Simulation summary

Crystal, Case, Method, Remark, min. Si-Ni bond distance [Å], Longest Si–Ni bond length [Å], Bonded Si–Si distance [Å], Substrate–adsorbate bond distance d(Si–Cl) [Å]
"bare (010) surface of NiSi (space group Pnma, b < a and b < c)", "surface Si atom (bonded to 4 Ni and Si, and to Cl of the adsorbate; 0.1 Å above the adsorbate-free surface's top heavy atom) beside reacted SiMeCl3 (split into CH3Cl2Si (on Ni and Si) and Cl (on Si)), coverage 0.89 per nm²", r²SCAN+rVV10, "the thin slab distorts; the surface is metastable, as it has a lower form; other products may be lower", 2.26, 2.45, 2.47, 2.11